{"compound": "ZnAlBS4", "space_group": "I-4", "system": "(110) facet", "method": "DFT (r2SCAN)", "surface energy [J/m²]": 0.6}
{"compound": "YAl3N4", "space_group": "Cm", "system": "(010) surface", "method": "DFT (r2SCAN)", "surface energy [J/m²]": 1.2}